Simulation summary

Compound	Symmetry	System	Theory	Density of states within about 0.4 eV of the Fermi level [states/eV per atom]
TaTi3Si4	Pmmm	tin incorporated on the silicon sublattice (Sn_Si) (site 2 of 2), 25% Sn-doped	DFT (PBEsol)	0.617
Mo	Im-3m	W substituting for Mo, 1 in 32	DFT (LDA)	0.627
ordered InSbSe0.5Te2.5	Cm	bismuth incorporated on the tellurium sublattice (Bi_Te) (site 4 of 5), 20% Bi-doped	PBE+D3(BJ)	0.366
Rh2Al5	P6_3/mmc	iridium incorporated on the rhodium sublattice (Ir_Rh) (9-fold site), 1 in every 8 substituted	DFT (PBE)	0.186